DFT results

MEAM (force field) predicts that intermetallic CoCu [Cmmm] (at 2 GPa) has an enthalpy relative to the P3m1 phase of 154.0 meV atom⁻¹.